Simulation summary

Crystal; Symmetry; Case; Method; Remark; Result
an O vacancy with added H and F near the interface of monoclinic HfO2(001) on amorphous SiO2; -; 0.7 Å into the monoclinic HfO2 from interface 1; TASK; "one site in one model; a metastable level in HSE06; the same calculation in HSE06 missed its lab check"; "transition level above valence band of monoclinic HfO2 (+2/+1) 4.60 eV; transition level above valence band of monoclinic HfO2 (+1/0) 1.24 eV"
gaseous CuCl(thf); -; name: chloro(tetrahydrofuran)copper; G0W0@ωB97X-D3(BJ)//ωB97X-D3(BJ); not checked against measurements; "binding energy of occupied level 1 (counted from the highest, with levels of like energy grouped) 8.7 eV; binding energy of occupied level 2 (counted from the highest, with levels of like energy grouped) 8.8 eV; binding energy of occupied level 3 (counted from the highest, with levels of like energy grouped) 9.7 eV; binding energy of occupied level 4 (counted from the highest, with levels of like energy grouped) 10.4 eV; binding energy of occupied level 5 (counted from the highest, with levels of like energy grouped) 10.5 eV; binding energy of occupied level 6 (counted from the highest, with levels of like energy grouped) 11.0 eV"
Ru_Cu at the (211) twin boundary in θ-CuAl2; -; solute coverage 2.71 atoms/nm²; r2SCAN; may include another fault beside the boundary; "shortest Ru-Al distance 2.46 Å; shortest Ru-Cu distance 2.53 Å; expansion normal to the boundary, relative to the clean one 0.05 Å"
amorphous In-Ga-Zn oxide (In:Ga:Zn = 2:1:3); -; "O atom (bonded to 1 In, 1 Ga and 2 Zn; 3.05 Å from the defect) at interstitial H (charge -1; as a hydroxyl; nearest metals Zn at 2.3 Å, In at 2.5 Å, Zn at 2.6 Å, In at 2.8 Å and In at 2.8 Å)"; r2SCAN; "such values missed their lab check; a learned potential made the glass; it may ionize in a larger cell; metals trap two of the electrons, and in HSE06 such forms are almost never as stable as charge +1"; "quadrupole coupling C_Q of ¹⁷O -2.50 MHz; field-gradient asymmetry η 0.37"
Au; No. 225; Ag at a substitutional site (AgAu); r2SCAN; -; "Bader charge of Ag 0.30 e; magnetic moment of Ag 0 μB; shortest Ag-Au distance 2.91 Å"
amorphous In-Ga-Zn oxide (In:Ga:Zn = 2:3:1); -; "Ga atom (neighbours O at 1.89, 1.91, 1.94, 2.00 and 2.01 Å; nearest metal In at 3.11 Å), defect-free, quenched sample 6"; HSE06 ΔSCF on r2SCAN geometries; "not checked against measurements; a learned potential made the glass"; core-level Ga 2p binding-energy shift (relative to its element's mean in the defect-free film) -0.13 eV
Me-amd adsorbed on Ru(10-15) precovered with 23.6 B per nm²; -; 1.69 nm² cell, Me-amd: N,N'-dimethylacetamidinate; rev-vdW-DF2; "this method missed its lab check on clean surfaces; the search may have missed a lower arrangement of the layer"; formation energy (against CH4(g), NH3(g) and H2(g)) 1.15 eV
BiSbTe3; No. 10; Cd substitutional on Sb (CdSb), ordered alloy; HSE06; this method missed its lab check; "highest stable charge 0.00 e; lowest stable charge -1 e"